Computed values

| crystal | space group | system | functional | remark | result | expt. |
|---|---|---|---|---|---|---|
| Sc2MnS4 | No. 141 | In_Sc center, 1-in-8 replacement | r2SCAN-L | not the ground state | net spin moment of the cell 20 μB; largest spin moment on one atom 4.257 μB | - |
| Sn4BiTe5 | No. 166 | V_Te^0 center (site 1 of 3), relative to the pure elements, supercell of 30 atoms | SevenNet-0 (machine-learned potential) | - | defect formation energy 1.59 eV | - |
| La2PtAs2 | No. 194 | - | DFT-PBEsol | - | energy of formation -1.39 eV per atom | - |
| InGaAs2(100) | No. 115 | 18.7 Å thick film | HISS | - | calculated band gap 1.37 eV | Ga0.5In0.5As (alloy, F-43m): band gap 0.72 eV (polycrystal, 300 K, direct, n = 5e16 to 2.5e18 cm-3, photoconductivity) |
| Bi4Sb2Se3Te6 | No. 156 | Se_Te^0 center (site 3 of 6), relative to the pure elements, supercell of 60 atoms | SCAN+rVV10 | doubtful: it includes the strain energy of another functional's geometry | defect formation energy -0.09 eV | - |
| YbCr2Si2 | No. 139 | - | DFT (r2SCAN) | 4f levels left out | calculated band gap 0.00 eV | - |
| Ba2MgAgAl4 | No. 12 | - | BEEF-vdW | - | density of states within about 0.4 eV of the Fermi level 0.665 states/eV per atom; energy of mixing from BaAgAl2 and BaMgAl2 in the R-3m structure -1.170 meV/atom | - |
| Sn3Ge3Si | Cm | neutral Sn vacancy (site 5 of 6), 42-atom cell | DFT-PBEsol | - | density of states within about 0.4 eV of the Fermi level 0.215 states/eV per atom | - |
| Ti2SnN(11-20) | No. 160 | 7.7 Å thick film | hybrid DFT (HSE06) | - | density of states within about 0.2 eV of the Fermi level 0.364 states/eV per atom | - |
| ScPt2Zn3 | P6/mmm | Ta substituting for Sc, 1 in 6 | DFT-PBEsol | - | density of states within about 0.4 eV of the Fermi level 0.447 states/eV per atom | - |
| Mg6Pt5Ag | - | (001)-oriented slab, ~14 Å slab cut parallel to {101} of the tetragonal parent structure, with Zn occupying the outermost Mg sites | DFT-PBEsol | - | work function 4.85 eV | - |
| InS | No. 58 | Te_S center, 1-in-16 replacement | PBEsol0 | - | calculated widest gap near the Fermi level 2.561 eV; calculated gap between filled and empty levels 2.561 eV | undoped InS (orthorhombic, Pnnm): band gap 2.07 eV (4.2 K) |
| Hf3Si2 | P4/mbm | Ir substituting for Si, 1 in 12 | PET-OMat-S (machine-learned potential) | - | substitution energy 0.70 eV | - |
| AuZnGe(110) | No. 216 | 8.6 Å thick film | DFT (r2SCAN) | - | work function 4.61 eV | - |
| Zr4SnC2Sb | P-6m2 | neutral Zr vacancy (site 2 of 2), 32-atom cell, from the pure elements | DFT (r2SCAN) | doubtful | defect formation energy 4.45 eV | - |
| Au5In3 | Cmcm | Zn substituting for In (7-fold site), 1 in 12 | DFT-PBEsol | - | density of states within about 0.4 eV of the Fermi level 0.320 states/eV per atom | - |
| In2Ga2SSe3 | No. 6 | two-dimensional crystal, layer count 1 | r2SCAN+D3(BJ) | doubtful | ionization potential 6.29 eV | - |
| NaAgCdSe2 | P3m1 | (11-20) surface, 6.5 Å film | hybrid DFT (HSE06) | - | ionization potential 5.41 eV | - |
| LaBiO4 | No. 14 | F_O center (site 4 of 4), 1-in-16 replacement | DFT (r2SCAN) | doubtful: the moment doesn't fit the electron count, so bands are partly filled on this k-mesh | net spin moment of the cell 0.502 μB; largest spin moment on one atom 0.075 μB | - |
| Pd5CuGa6(010) | No. 65 | 6.5 Å thick film | DFT (r2SCAN) | - | surface energy 0.88 J/m² | - |
| TiWMo2Se4Te4 | Cm | - | r2SCAN+D3(BJ) | - | density of states within about 0.4 eV of the Fermi level 0.349 states/eV per atom; energy of mixing from WMoSe2Te2 and TiMoSe2Te2 in the C2/m structure 0.905 meV/atom | - |
| Mg3Zn2CdSe3Te3 | No. 8 | - | PET-MAD-S 1.6 (machine-learned potential) | - | transverse speed of sound in a polycrystal 2.011 km/s; elastic Debye temperature 219.4 K | - |
| CsAsH | No. 12 | V_H^0 center, relative to the pure elements, supercell of 54 atoms | DFT (r2SCAN) | - | defect formation energy 0.50 eV | - |
| BaScAuTe3 | No. 63 | S_Te center (3-fold site), 1-in-18 replacement | DFT-PBEsol | - | calculated widest gap near the Fermi level 0.225 eV; calculated gap between filled and empty levels 0.225 eV | - |